compound  symmetry  case  functional  remark  result
intermetallic SrLa5In6(001) surface  #71  8.3 Å slab  MACE-MPA-0 (machine-learned potential)  -  surface energy γ 0.68 J m⁻²
La2O (lanthanum oxide)  #123  (110) surface, 7.7 Å slab  HSE  doubtful  electronic DOS in a window of about ±0.2 eV centered on the Fermi energy 0.690 states/eV per atom
NaScS2  R-3m  (11-20) surface, 3.7 Å film  r2SCAN+rVV10  -  valence band maximum below the vacuum level 6.08 eV
MnFe4Ge3 (manganese iron germanide)  #229  -  r²SCAN  doubtful  ΔEf 0.16 eV atom⁻¹
SrIrIn6  Pmma  neutral Sr vacancy, 32-atom cell  r²SCAN  -  electronic DOS in a window of about ±0.4 eV centered on the Fermi energy 0.301 states/eV per atom
YbNi5  P6/mmm  Co substituting for Ni (8-fold site), 1 in 30  GGA-PBEsol  -  lattice constant a 4.807 angstrom; c-axis length 3.883 angstrom; mean dopant–neighbour distance over the 8 closest atoms 2.382 angstrom; change in average atomic volume 0.048 %
TaW2Mo  Fm-3m  -  AM05  doubtful: it includes the strain energy of another functional's geometry  ΔEf -0.07 eV atom⁻¹
Ge1 Hf1 O8 Ti2  #25  bismuth-on-germanium substitution, site fraction 1/4  GGA-PBEsol  -  cell spin magnetic moment 1 μB; largest atomic spin magnetic moment 0.135 μB
As3 P1 S2 Sc6  #2  nitrogen-on-sulfur substitution, site fraction 1/6  r²SCAN  -  lattice constant a 3.770 angstrom; cell length b 7.533 angstrom; c-axis length 8.427 angstrom; mean dopant–neighbour distance over the 6 closest atoms 2.421 angstrom; change in average atomic volume -2.018 %
cubic dititanium carbide  -  yttrium-on-titanium substitution, site fraction 1/32  LDA  -  electronic DOS in a window of about ±0.4 eV centered on the Fermi energy 0.564 states/eV per atom
intermetallic Cr3Au5  #65  -  r²SCAN  not the ground state  bulk modulus B0 123 GPa
intermetallic CaAu5Ga  #119  -  r²SCAN  -  mean atomic volume 19.2 Å3/atom
Li2Ta3N5 (lithium tantalum nitride)  #12  niobium-on-tantalum substitution (site 2 of 3), 16.7% Nb doping  r²SCAN  -  electronic DOS in a window of about ±0.4 eV centered on the Fermi energy 0.148 states/eV per atom
RbAuCdS2  Pcca  -  PET-MAD-S 1.6 (machine-learned potential)  -  ΔEf -0.88 eV atom⁻¹
intermetallic YRhInGa4  #123  neutral indium on the rhodium site, periodic cell with 28 atoms  r²SCAN  -  average outward displacement of the defect's nearest neighbors 0.157 angstrom; maximum atomic displacement in the host lattice 0.157 angstrom
ordered In0.75Ga0.25As0.5Sb0.25P0.25  #5  -  r²SCAN  doubtful: the gap is so narrow that the bands may be inverted  direction-averaged hole mass mh (harmonic mean) 0.065 m_0
Mn2GeBr6  C2/m  Cu substituting for Mn, 1 in 8  LDA  doubtful: the moment doesn't fit the electron count, so bands are partly filled on this k-mesh  cell spin magnetic moment 35.81 μB; largest atomic spin magnetic moment 4.755 μB
ordered RbMg0.5Cd0.5F3  #225  -  GGA-PBEsol  -  mean atomic volume 15.1 Å3/atom
Hf2InN  P63/mmc  neutral C interstitial, 32-atom cell, from the pure elements  GGA-PBEsol  -  formation energy E_f 1.72 eV
As3 Ga5 N1 P1(100) surface  #44  7.6 Å slab  HSE  -  valence band maximum below the vacuum level 5.20 eV
As3 In6 P2 Sb1  #10  -  GGA-PBEsol  -  lowest Γ-point phonon frequency excluding acoustic modes (imaginary reported as negative) 22.37 1/cm
intermetallic CrIrGa2  #225  germanium-on-gallium substitution, site fraction 1/16  GGA-PBEsol  -  energy of substitution 0.66 eV
intermetallic Ni5AgAu2In16  #23  -  r²SCAN  -  mean bond length at the Ni site for 10-fold coordination 2.766 angstrom
C1 Si4  #12  neutral silicon vacancy defect (site 2 of 4), periodic cell with 30 atoms  SCAN+rVV10  -  electronic DOS in a window of about ±0.4 eV centered on the Fermi energy 0.249 states/eV per atom